First-principles data

- dehydrated a-SiO$_{2}$ (strained, exposed Si sites, 1.4 free OH nm⁻²), surface Si atom (bonded to 3 O, and to O of the adsorbate; 1.5 Å below the adsorbate-free surface's top heavy atom) beside reacted MeSO3H (split into CH3O3S (on Si) and H (on O)), adsorbate coverage of 0.69 per nm²: r2SCAN+rVV10 (remark: one small patch, and a learned potential made the glass; the surface is metastable, as it has a lower form; other products may be lower) shortest bond length Si-O 1.60 Å, longest bond length Si-O 1.62 Å, bond length Si-O (to the adsorbate) 1.67 Å